We ran r2SCAN shifted to the HSE06 gap on CsRb2PtO4 (Immm, no. 71) and found that its RI at 589 nm (along a) is 1.82, its n (E ∥ b, λ = 589 nm) is 2.65 and its refractive index for 589 nm light polarised parallel to the c-axis is 2.51.
We ran r2SCAN shifted to the HSE06 gap on BaCuPdF6 (C2) and found that its RI at 589 nm (28° from the c axis) is 1.50, its refractive index at 589 nm in a direction 30° from the a axis is 1.54 and its n (E ∥ b, λ = 589 nm) is 1.55.
When Ag2Sc2NpSe6 (C2/m, no. 12) is calculated with r2SCAN+rVV10 shifted to the HSE06 gap, the principal refractive index at 589 nm (axis nearly normal to the ab plane) is 3.11, the n (E ∥ b, λ = 589 nm) is 3.44 and the refractive index at 589 nm in a direction 5° from the a axis is 3.58.
We ran r2SCAN shifted to the HSE06 gap on K2FeS2F (P-3m1) and found that its RI at 589 nm (polarization ⊥ c) is 4.52 and its refractive index for 589 nm light polarised parallel to the c-axis is 2.29.
We ran r2SCAN+U shifted to the HSE06 gap on KCr3O5 (C2/m, no. 12) and found that its refractive index at 589 nm in a direction 14° from the a axis is 2.06, its RI at 589 nm (20° from the c axis) is 2.10 and its n (E ∥ b, λ = 589 nm) is 2.15.
We ran r2SCAN+U+rVV10 shifted to the HSE06 gap on Na3Li3CrBr8 (C2/m) and found that its refractive index at 589 nm in a direction 57° from the a axis is 1.76, its RI at 589 nm (29° from the c axis) is 1.79 and its index of refraction at 589 nm along a principal axis tilted 20° from b is 1.79.
When Ag2In2Se3S (C2, no. 5) is calculated with r2SCAN+rVV10 shifted to the HSE06 gap, the refractive index at 589 nm in a direction 7° from the a axis is 2.77, the principal refractive index at 589 nm (axis nearly normal to the ab plane) is 2.91 and the n (E ∥ b, λ = 589 nm) is 2.93.
We ran r2SCAN+rVV10 shifted to the HSE06 gap on C40H28N2NiO6 (P-1, no. 2) and found that its refractive index at 589 nm in a direction 34° from the a axis is 1.70, its RI at 589 nm (33° from the c axis) is 2.09 and its index of refraction at 589 nm along a principal axis tilted 18° from b is 2.75.
We ran r2SCAN+U+rVV10 shifted to the HSE06 gap on Ag3VCl7 (Cm, no. 8) and found that its refractive index at 589 nm in a direction 47° from the a axis is 1.74, its RI at 589 nm (14° from the c axis) is 1.90 and its n (E ∥ b, λ = 589 nm) is 1.99.
When Ba2Y2O5 (C2/m) is calculated with r2SCAN shifted to the HSE06 gap, the RI at 589 nm (11° from the c axis) is 1.95, the refractive index at 589 nm in a direction 23° from the a axis is 1.96 and the n (E ∥ b, λ = 589 nm) is 1.98.
When Ba2CoO4 (P2_1/c, no. 14) is calculated with r2SCAN+U shifted to the HSE06 gap, the RI at 589 nm (9° from the c axis) is 2.08, the refractive index at 589 nm for light polarized almost perpendicular to the bc plane is 2.14 and the n (E ∥ b, λ = 589 nm) is 2.16.
When CuInI3Br (P1, no. 1) is calculated with r2SCAN+rVV10 shifted to the HSE06 gap, the RI at 589 nm (41° from the c axis) is 2.24, the index of refraction at 589 nm along a principal axis tilted 45° from b is 2.32 and the RI at 589 nm (49° from the c axis) is 2.35.
When Tl3Sc3HfS8 (R-3m, no. 166) is calculated with r2SCAN shifted to the HSE06 gap, the RI at 589 nm (polarization ⊥ c) is 2.91 and the refractive index for 589 nm light polarised parallel to the c-axis is 2.97.
We ran r2SCAN shifted to the HSE06 gap on LaF3 (Pmmn, no. 59) and found that its RI at 589 nm (along a) is 1.67, its n (E ∥ b, λ = 589 nm) is 1.65 and its refractive index for 589 nm light polarised parallel to the c-axis is 1.64. Measurements on LaF3 (P-3c1) find a refractive index of 1.6166 (at 435.83 nm, in the basal plane). Measurements on LaF3 (hexagonal, P-3c1) find a refractive index of 1.6022 (at 546.07 nm, along c).
We ran r2SCAN shifted to the HSE06 gap on RbCmW2O8 (C2/c, no. 15) and found that its RI at 589 nm (57° from the c axis) is 2.07, its refractive index at 589 nm in a direction 16° from the a axis is 2.11 and its n (E ∥ b, λ = 589 nm) is 2.13.
We ran r2SCAN+rVV10 shifted to the HSE06 gap on LiLaCl4 (I4_1/a, no. 88) and found that its RI at 589 nm (polarization ⊥ c) is 1.79 and its refractive index for 589 nm light polarised parallel to the c-axis is 1.81.
We ran r2SCAN+U+rVV10 shifted to the HSE06 gap on TlCoSbCl6 (P312, no. 149) and found that its RI at 589 nm (polarization ⊥ c) is 2.07 and its refractive index for 589 nm light polarised parallel to the c-axis is 2.03.
We ran r2SCAN shifted to the HSE06 gap+SOC on Rb3LaBi2S6 (C2/m, no. 12) and found that its n(589 nm, E ⊥ ab) is 2.66, its n (E ∥ b, λ = 589 nm) is 3.02 and its RI at 589 nm (along a) is 3.02.
When Cu3VO6 (Cmc2_1, no. 36) is calculated with r2SCAN shifted to the HSE06 gap, the RI at 589 nm (along a) is 2.97, the n (E ∥ b, λ = 589 nm) is 2.31 and the refractive index for 589 nm light polarised parallel to the c-axis is 2.86.
We ran r2SCAN shifted to the HSE06 gap on KCu2(SeO4)2(OH)2 (C2/m, no. 12) and found that its n (E ∥ b, λ = 589 nm) is 0.06, its refractive index at 589 nm in a direction 6° from the a axis is 1.62 and its principal refractive index at 589 nm (axis nearly normal to the ab plane) is 2.16.
We ran r2SCAN shifted to the HSE06 gap on Zr2N2Se (Immm, no. 71) and found that its RI at 589 nm (along a) is 3.24, its n (E ∥ b, λ = 589 nm) is 2.81 and its refractive index for 589 nm light polarised parallel to the c-axis is 2.73.
When GdSiO (R-3m, no. 166) is calculated with r2SCAN shifted to the HSE06 gap, the RI at 589 nm (polarization ⊥ c) is 3.80 and the refractive index for 589 nm light polarised parallel to the c-axis is 3.02.
We ran r2SCAN shifted to the HSE06 gap on Na4SnO3 (Cc, no. 9) and found that its refractive index at 589 nm in a direction 35° from the a axis is 2.00, its n (E ∥ b, λ = 589 nm) is 2.02 and its RI at 589 nm (55° from the c axis) is 2.10.
We ran r2SCAN+rVV10 shifted to the HSE06 gap on Ge2SiAs3 (C2/m, no. 12) and found that its refractive index at 589 nm in a direction 16° from the a axis is 3.97, its n (E ∥ b, λ = 589 nm) is 4.08 and its RI at 589 nm (30° from the c axis) is 4.10.
When SrGe6N8 (Imm2, no. 44) is calculated with r2SCAN shifted to the HSE06 gap, the RI at 589 nm (along a) is 2.22, the n (E ∥ b, λ = 589 nm) is 2.25 and the refractive index for 589 nm light polarised parallel to the c-axis is 2.22.
We ran r2SCAN+rVV10 shifted to the HSE06 gap on Rb2AgAuCl6 (I4/mmm, no. 139) and found that its RI at 589 nm (polarization ⊥ c) is 1.11 and its refractive index for 589 nm light polarised parallel to the c-axis is 2.26.
We ran r2SCAN+U shifted to the HSE06 gap on Ca2ScUO6 (P2_1/c, no. 14) and found that its RI at 589 nm (19° from the c axis) is 2.02, its n (E ∥ b, λ = 589 nm) is 2.03 and its refractive index at 589 nm in a direction 15° from the a axis is 2.03.
When MgGeTeO6 (P-31c, no. 163) is calculated with r2SCAN shifted to the HSE06 gap, the RI at 589 nm (polarization ⊥ c) is 1.89 and the refractive index for 589 nm light polarised parallel to the c-axis is 1.81.
When C13H10BrN3O3 (P-1, no. 2) is calculated with r2SCAN+rVV10 shifted to the HSE06 gap, the index of refraction at 589 nm along a principal axis tilted 47° from b is 1.65, the RI at 589 nm (19° from the c axis) is 2.00 and the refractive index at 589 nm in a direction 21° from the a axis is 2.05.
When FrKSnO3 (C2/c, no. 15) is calculated with r2SCAN shifted to the HSE06 gap, the RI at 589 nm (along a) is 1.80, the n (E ∥ b, λ = 589 nm) is 1.83 and the n(589 nm, E ⊥ ab) is 1.86.
We ran r2SCAN+U+rVV10 shifted to the HSE06 gap on RbAgFe2Br8 (P-3, no. 147) and found that its RI at 589 nm (polarization ⊥ c) is 2.29 and its refractive index for 589 nm light polarised parallel to the c-axis is 2.22.
When Na6AmO6 (R-3, no. 148) is calculated with r2SCAN shifted to the HSE06 gap, the RI at 589 nm (polarization ⊥ c) is 1.93 and the refractive index for 589 nm light polarised parallel to the c-axis is 1.92.